Simulation summary

[r2SCAN] orthorhombic CdPb₂S₃ in Immm, -0.8% biaxial strain parallel to (001): energy difference ΔE with respect to the unstrained lattice = 1.086 meV atom⁻¹, average of the two in-plane principal stresses (tension taken as positive) = -0.902 GPa
[rev-vdW-DF2] 2H-tin(IV) sulfide in P3̄m1, uniaxial strain ε = -3% along [11̄00]: energy difference ΔE with respect to the unstrained lattice = 7.602 meV atom⁻¹, σ (uniaxial, tension positive) = -3.474 GPa
[PBEsol] Ga2S2Se in Cc, -3% biaxial strain in the (001) plane, other dimensions held: energy difference ΔE with respect to the unstrained lattice = 10.47 meV atom⁻¹, average of the two in-plane principal stresses (tension taken as positive) = -2.787 GPa
[PBEsol] B3 magnesium telluride, uniaxial strain ε = -1% along [001]: energy difference ΔE with respect to the unstrained lattice = 0.201 meV atom⁻¹, σ (uniaxial, tension positive) = -0.189 GPa
[HSE06] monoclinic Sn₃Ge₅ in Cm, +3% biaxial strain parallel to (001): energy difference ΔE with respect to the unstrained lattice = 17.01 meV atom⁻¹, average of the two in-plane principal stresses (tension taken as positive) = 3.200 GPa
[PBEsol] tetragonal SiS2 in I-42d, +1% uniaxial strain along [100]: energy difference ΔE with respect to the unstrained lattice = 0.212 meV atom⁻¹, σ (uniaxial, tension positive) = 0.322 GPa
[PBEsol] orthorhombic RuAsP in Pmn2₁, +3% biaxial strain parallel to (001): energy difference ΔE with respect to the unstrained lattice = 33.75 meV atom⁻¹, average of the two in-plane principal stresses (tension taken as positive) = 11.10 GPa
[r2SCAN+D4] tetragonal MgZn₄Se₅ in I4̄m2, -4.5% biaxial strain parallel to (001): energy difference ΔE with respect to the unstrained lattice = 24.31 meV atom⁻¹, average of the two in-plane principal stresses (tension taken as positive) = -3.930 GPa